With r2SCAN meta-GGA, we obtain for AgInTe$_2$ (I$\bar{4}$2m) a largest normal-mode wavenumber at the simulation cell's Brillouin-zone center of 207.2 1/cm. With PBEsol+D3, we obtain for Mg4O3F2 (C2/m) a directionally averaged hole effective mass (harmonic mean) of 2.485 m_e. Calculations on YNiBi (P6$_3$/mmc) with TPSS yield an atomic volume of 22.0 A^3/atom. Calculations on HgZn2SSe2 (P3m1) with PET-MAD-S 1.6 (machine-learned potential) yield a lowest zone-center optical phonon frequency (negative if imaginary) of 26.60 1/cm. With r2SCAN meta-GGA, we obtain for PdNi$_2$AgCu$_2$ (Cmmm) (remark: without LO-TO splitting) a maximum zone-center phonon frequency (no LO-TO splitting) of 291 1/cm. With DFT-LDA, we obtain for Hf$_2$N$_2$Se (P6$_3$/mmc) (remark: without LO-TO splitting) a maximum zone-center phonon frequency (no LO-TO splitting) of 641 1/cm. Calculations on CaInGeH (P3m1) with DFT (PBEsol) yield a lowest zone-center optical phonon frequency (negative if imaginary) of 123.6 1/cm. Calculations on Mg$_2$Zn$_3$Se$_5$ (I4/mmm) with DFT (PBEsol) yield a B$_0$ of 74 GPa.